First-principles data

Cu(111) with adsorbed AlH2Cl; rev-vdW-DF2 (remark: this method missed its lab check on binding energies); G_ads (harmonic), 10 Pa, 200 °C: -0.38 eV; G_ads (harmonic), 10 Pa, 300 °C: -0.13 eV; G_ads (harmonic), 10 Pa, 400 °C: 0.12 eV
amorphous-phase Ga2O3, O atom (bonded to 3 Ga; 3.01 Å from the defect) (the lower in coupling of 2 such) at an O vacancy holding two H (charge 0; as two H on metals; the missing O was bonded to 3 Ga; nearest metals Ga at 1.8 Å, Ga at 1.8 Å, Ga at 2.5 Å, Ga at 3.1 Å and Ga at 3.5 Å); LAK on r2SCAN geometries (remark: such values missed their lab check; a learned potential made the glass); ¹⁷O C_Q: 5.15 MHz
pristine Ru(0001), bis(ethylcyclopentadienyl)ruthenium adsorbed on a full inhibitor layer of acetic acid (bound by AcOH → C2H3O2* + ½ H2; 7.6 per nm²), 1.57 nm² periodic slab, gas held at 10 Pa; transition-state theory on r2SCAN+rVV10 (remark: not checked against measurements; with estimated vibrations); lg θeq for molecular adsorption at 250 °C, with no reactions considered: -10.1
wurtzite AlN [P63mc], B on Al's site next to Li on Al's site, in its lowest form at each charge; HSE06 (remark: not checked against measurements); ΔEf (q = 0) at a hydrostatic volume change ΔV/V0 = -1.5%: -125 meV; ΔEf (q = 0) at a hydrostatic volume change ΔV/V0 = +1.5%: 110 meV; ΔE_form (-2% biaxial strain, (001) plane, q = 0): -192 meV; ΔE_form (+2% biaxial strain, (001) plane, q = 0): 90 meV; change in defect formation energy at -1% strain under uniaxial stress along [100] for charge state 0, most favorable orientation: -51 meV; change in defect formation energy at +1% strain under uniaxial stress along [100] for charge state 0, most favorable orientation: 2 meV
CH3F/CoAl(110) with mixed Al/Co termination; optB88-vdW//rev-vdW-DF2 (remark: the same calculation in rev-vdW-DF2 missed its lab check on binding energies); G_ads (harmonic), 10 Pa, 200 °C: 0.72 eV; G_ads (harmonic), 10 Pa, 300 °C: 0.91 eV; G_ads (harmonic), 10 Pa, 400 °C: 1.10 eV
an isolated pair of neutral Ag and Ir atoms, lowest electronic state found, head-on collision, by centre-of-mass energy; scalar-relativistic r2SCAN (remark: not checked against measurements); closest-approach distance at 300 eV: 0.975 angstrom; closest-approach distance at 1000 eV: 0.740 angstrom; closest-approach distance at 3000 eV: 0.545 angstrom
monoclinic HfO2 [P2_1/c, #14], C–Sr complex (CO–SrHf), charge +2, at a 3-fold site of O, C1 symmetry, local vibrational mode: the 3rd highest of 3, mostly of atoms other than the defect's C; r2SCAN (remark: its lab check passed, but had no case like this; may lie within the host's longitudinal optical band); ¹²C→¹³C isotope shift of the harmonic frequency for the defect's C atom: -3.5 cm-1
hydroxylated monoclinic ZrO2(-111), with 4.5 bridging OH per nm², reaction O-H* + MoO2Cl2 → O-MoO2Cl* + HCl, 1.33 nm² cell, gas at 10 Pa; transition-state theory on r2SCAN+rVV10 (remark: this method missed its lab check on sticking probabilities; a higher saddle may lie on the way; the saddle covers only part of the step); log10 of the reverse rate constant in s⁻¹ at 250 °C: 6.7; log10 γ (γ = reaction probability per collision) at 250 °C: 0.0
amorphous InGaZnO4 of low density (5.24 g/cm³), O atom (bonded to 1 In and 3 Zn; 3.98 Å from the defect) at interstitial H (charge +1; as a hydroxyl; nearest metals Zn at 2.4 Å, Zn at 2.4 Å, In at 2.7 Å, In at 2.7 Å and In at 2.7 Å); r2SCAN (remark: such values missed their lab check; a learned potential made the glass); ¹⁷O C_Q: 1.72 MHz; EFG asymmetry parameter η: 0.14
wz-AlN with a cation-site Y concentration of 33.3%, (0001) layer biaxially strained by +2%, one Al32Y16N48 quasirandom cell, no configurational averaging; r2SCAN+rVV10 (remark: this method missed its lab check); ion-clamped dielectric constant perpendicular to c: 5.20; ε∞ parallel to c: 5.28
Σ5 (310)[001] symmetric tilt GB in CsCl-type NiAl with Co on Ni sites, solute coverage of 1.29 nm⁻²; LDA (remark: the solute's site lies off the boundary plane; the functionals differ on the solute's moment); local magnetic moment on the Co solute: 0.00 μ_B
alpha-quartz SiO2 [P3221], vacancy of Si, net spin 0 μB at charge 0 and 1 μB at charge -1, in a metastable form at charge -1; r2SCAN (remark: a lower electronic state was found; one charge is never the lowest (negative U); one vibration describes it poorly; such values missed their lab check); Huang–Rhys factor S for relaxation in charge state 0 from the geometry of charge state -1: 42; ħΩ (charge 0, 0/-1 configuration coordinate): 66 meV; ħΩ (charge -1, 0/-1 configuration coordinate): 18 meV
COOH_ads → CO2_ads + H_ads on aluminum-terminated Al3Ti(110); RPBE//rev-vdW-DF2 (remark: further bonds break past the saddle); energy barrier for the surface reaction from the adsorbed initial state: 0.96 eV
cation-codoped polar orthorhombic Hf0.5Zr0.5O2 containing Gd (3.12% of cation sites) and Ta (3.12% of cation sites), σ = 0, one Hf15Zr15GdTaO64 SQS supercell, coherent polarization reversal with polar/spacer layer exchange; r2SCAN+rVV10 (remark: not checked against measurements; another path to the same state is lower); polarisation switching barrier: 89.6 meV per formula unit
single F-for-Si substitution 4.5 Å deep in the Mo/Si-terminated (110) slab of tetragonal MoSi2; RPBE on rescaled rev-vdW-DF2 geometries (remark: the same calculation in rev-vdW-DF2 missed its lab check on pure metals); F_Si defect formation energy with chemical potentials fixed by gas-phase HF minus ½ H2 for F and the elemental solid for Si: 3.70 eV
silicon (100)-(2×1) whose dimers each hold one OH and one hydrogen, with all OH on the same side of the row, etch step (*Si)2(*SiH)Si(OH) + H2O(g) → (*Si)2Si(OH)2 + *SiH2 (H2O breaking the Si-Si dimer bond), periodic surface cell, 1.18 nm² in area; rev-vdW-DF2//r2SCAN+rVV10 (remark: not checked against measurements); binding energy of the reactant on the surface before reaction (negative if bound): -0.62 eV; reaction energy from the separated reactants to the product: -0.89 eV
amorphous In-Ga-Zn oxide (In:Ga:Zn = 1:3:2), Ga atom (bonded to 4 O; 2.47 Å from the defect) at an O vacancy holding one H (charge -1; as H on metal; the missing O was bonded to 1 In, 1 Ga and 1 Zn; nearest metals Zn at 1.8 Å, In at 2.3 Å, Ga at 2.8 Å, Zn at 3.2 Å and Ga at 3.5 Å); r2SCAN (remark: such values missed their lab check; a learned potential made the glass; metals trap two of the electrons, and in HSE06 such forms are almost never as stable as charge +1; includes a lasting rearrangement of the glass); ⁷¹Ga quadrupole coupling constant (C_Q): 20.7 MHz; EFG asymmetry parameter η: 0.84
freestanding GeO2 thin film with (100) surfaces and 8 cation layers derived from the orthorhombic α-PbO2-type structure (Pbcn), orientation given in the axes of a 4.3 × 5.3 × 4.8 Å cell, both faces clean; r2SCAN+rVV10 (remark: this method missed its lab check); cation interlayer relaxation Δd_1,2 vs. bulk (counted from the surface inward, top and bottom averaged): -1.7 %; cation interlayer relaxation Δd_2,3 vs. bulk (counted from the surface inward, top and bottom averaged): -0.2 %; cation interlayer relaxation Δd_3,4 vs. bulk (counted from the surface inward, top and bottom averaged): 0.1 %; cation interlayer relaxation Δd_4,5 vs. bulk (counted from the surface inward, top and bottom averaged): 0.0 %
HfCl4 adsorbate on a clean InAs(110) substrate, molecularly adsorbed at 0.64 per nm²; ωB97M-V//r2SCAN+rVV10 (remark: the same calculation in r2SCAN+rVV10 missed its lab check); adsorption energy E_ads (negative = exothermic): -1.36 eV
Zr2Mg [R-3m, #166], relaxed using the r2SCAN functional; PBEsol + Boltzmann transport with a constant mean free path (remark: not checked against measurements); orbital contribution to the transverse MR ratio (3-axis avg., B·λ = 100 T·nm): 1.3 %; orbital contribution to the transverse MR ratio (3-axis avg., B·λ = 1000 T·nm): 48 %; longitudinal orbital MR ratio [ρ(B) − ρ(0)]/ρ(0) at Bℓ = 100 T nm, three-axis mean: 0.61 %; longitudinal orbital MR ratio [ρ(B) − ρ(0)]/ρ(0) at Bℓ = 1000 T nm, three-axis mean: 22 %
bare Mo(110) surface, O atom (bonded to C, and to 2 Mo of the surface; one of 2 alike) of intact adsorbed Mo(CO)6, coverage = 0.89/nm2; PBEsol ΔSCF on r2SCAN+rVV10 geometries (remark: not checked against measurements; partly dissociated, with a bond stretched by over 18%); O 1s binding energy plus the adsorbate-free surface's work function, minus the 1s binding energy of O bonded to C in gaseous hexacarbonylmolybdenum: -3.68 eV
single gas-phase pair of neutral Fe and Rb atoms, ΔE = E_pair − ΣE_atom, lowest electronic state identified; scalar-relativistic MP2 (remark: not checked against measurements); interaction energy at a separation of 2 Å: 1.323 eV; interaction energy at a separation of 2.2 Å: 0.588 eV; interaction energy at a separation of 2.4 Å: 0.007 eV; interaction energy at a separation of 2.6 Å: -0.326 eV
gas-phase reaction SbMe2(OMe) → SbMe2 + OMe; a collision-limit estimate on CCSD(T)//PBE0-D3(BJ) (remark: not checked against measurements); upper bound on log10(k∞/s⁻¹) at 200 °C: -14.2; upper bound on log10(k∞/s⁻¹) at 300 °C: -8.6; upper bound on log10(k∞/s⁻¹) at 400 °C: -4.6
P21/c monoclinic Hf0.5Zr0.5O2 with 12.5% La and 6.25% Ge cation-site substitution and 3.12% compensating O-site vacancies, relaxed lattice parameters and positions (zero stress), one Hf13Zr13La4Ge2O62 SQS, no configurational averaging; r2SCAN (remark: not checked against measurements); energy relative to the polar orthorhombic Pca2_1 phase: 7.3 meV per formula unit
gaseous Hf(vinyl)Cl3⁺, doublet, cation of: trichloro(vinyl)hafnium; ωB97X-D3(BJ); Hirshfeld charge of the hafnium atom: 0.78 e; vinyl group Hirshfeld charge: 0.46 e; charge on each chlorine atom by Hirshfeld partitioning: -0.08 e; Hirshfeld spin density on Hf: 0.09; net spin population on the vinyl moiety from Hirshfeld partitioning: 0.88; Hirshfeld atomic spin population of each Cl: 0.01
aqueous conversion of [Y(C2H4NO2)(H2O)6]²⁺ (dodecahedral, singlet, ligand bound by 1 amine N and 1 carboxyl O) to [Y(C2H5NO2)(OH)(H2O)7]²⁺ (capped square antiprismatic, singlet, ligand bound by 1 carboxyl O, protonated at amine N), balanced by liquid water; ligand, in any protonation state: glycinate; PBE0-D3(BJ)/SMD//B3LYP-D4 with no outer waters (remark: not checked against measurements); standard Gibbs energy difference (products − reactants) at 25 °C: 33.2 kJ/mol
polar orthorhombic (Pca21) HfO2 with Zr on 50% of the cation sites, σ = 0, one Hf16Zr16O64 SQS supercell, coherent polarization reversal with polar/spacer layer exchange; PBEsol (remark: not checked against measurements); energy of the polarization-reversed state with respect to the starting state, for a fixed dopant arrangement: 0.1 meV per formula unit; half the switched polarization along c: 54.5 μC cm⁻²
TiC [Fm-3m, #225], Zn in solid solution, rich limits from the elemental reference phases or the onset of spontaneous vacancy formation, neglecting secondary compound phases; PBEsol on r2SCAN geometries (remark: not checked against measurements); activation energy for interstitial diffusion at equilibrium under Ti-rich conditions, referenced to the most stable site: 5.98 eV; activation energy for interstitial diffusion at equilibrium under C-rich conditions, referenced to the most stable site: 5.32 eV
In-Zn-O in the amorphous phase (In:Zn at. ratio 5:1), O atom (bonded to 3 In and 1 Zn at 2.04 to 2.17 Å), defect-free quenched configuration #1; HSE06 on r2SCAN geometries (remark: such values missed their lab check; a learned potential made the glass); ¹⁷O C_Q: 1.98 MHz
CoSi [P2_13, #198], suspended (100)-oriented film, 0.44 nm in thickness,, 8 atomic planes, Co/Si-terminated top and bottom, each cut 0.87 Å above the next Co/Si plane, 300 K, J ∥ higher-σ in-plane <100> axis, site-projected within atomic spheres; r2SCAN (remark: the relaxation wasn't fully converged; magnetic here, unlike the bulk, perhaps spuriously; functionals differ widely on its moments); fraction of the ballistic conductance carried by layer 1 from the top (Co): 18.6 %; fraction of the ballistic conductance carried by layer 2 from the top (Si): 2.5 %; fraction of the ballistic conductance carried by layer 3 from the top (Si): 1.9 %; fraction of the ballistic conductance carried by layer 4 from the top (Co): 28.3 %; fraction of the ballistic conductance carried by layer 5 from the top (Co): 25.8 %; fraction of the ballistic conductance carried by layer 6 from the top (Si): 2.1 %
clean GaN(10-10), surface N atom (bonded to 3 Ga, and to C of the adsorbate; level with the adsorbate-free surface's top heavy atom) beside intact adsorbed acetic acid, coverage = 1.01/nm2; r2SCAN on r2SCAN+rVV10 geometries (remark: at best metastable, as a reacted form is lower); ground-state Bader charge of N: -1.43 e; net Bader charge of the core-ionized nitrogen atom, core-hole charge included: -1.25 e
dissociation of RuCl4 into RuCl3 and Cl in the gas phase; PBE0-D3(BJ)//ωB97X-D3(BJ) (remark: not checked against measurements; a ground state's spin is unsure); D_0: 2.44 eV